We ran r2SCAN on the (Hf$_{Ga}$ + V$_{Ga}$) complex in beta-Ga$_2$O$_3$ (net charge -2, at the Ga lattice position having 4 O atoms 1.84 to 1.87 Å away) (remark: such values missed their lab check, which had only other elements) and found that its initial-state Ga 2p core-level shift (CLS) in binding energy vs. pristine bulk, mean over 4 atoms 2.9 Å from the defect centre is -0.54 eV and its initial-state Ga 2p core-level shift (CLS) in binding energy vs. pristine bulk, mean over 3 atoms 3.4 Å from the defect centre is -0.56 eV.